DFT results

| compound | system | method | remark | result |
|---|---|---|---|---|
| TMS-functionalized amorphous SiO<sub>2</sub> with 2.1 O-TMS groups/nm² and 2.1 OH groups/nm² | etch step (*O)3Si(OSi(CH3)3) + HF(g) → (*O)2SiF(OSi(CH3)3) + *OH (HF breaking the Si-O back bond), at the silicon atom originally bound to oxygen at 1.59, 1.61, 1.65 and 1.65 Å, with the 1.65 Å bond being cleaved, 1.45 nm² slab model | r2SCAN+rVV10 | one patch of a glass that a learned potential made; one site of one small amorphous model | length of the newly formed Si–F bond in the product 1.59 Å; length of the newly formed O–H bond in the product 0.97 Å |
| amorphous Si<sub>2</sub>N<sub>2</sub>O surface with 1.7 NH<sub>2</sub>/nm², 3.4 OH/nm² and 3.4 NH/nm² | etch step (*NH)2(*O)Si(OH) + HF(g) + H2O(g) → (*NH)2(*O)SiF + H2O(g) + H2O(g) (HF replacing OH, with H2O as the proton's relay), Si center, neighbors before reaction O (1.62 Å), O (1.66 Å), N (1.70 Å) and N (1.73 Å), scission of the 1.62 Å bond, 1.18 nm² cell | r2SCAN+rVV10 | its edge-sharing tetrahedra may be unusually reactive; one patch of a glass that a learned potential made; one site of one small amorphous model; the surface is metastable, as it has a lower form | length of the newly formed Si–F bond in the product 1.59 Å |
| monolayer-F-covered 4H-SiC(0001), one F per top-layer Si atom | etch step (*C)3SiF + F(g) → (*C)2SiF2 + *C• (F• breaking the Si-C back bond, from the Si side), in-plane supercell area: 0.98 nm2 | r2SCAN+rVV10 | on the hexagonally stacked one of this polytype's two terraces | length of the newly formed Si-F bond in the product 1.60 Å |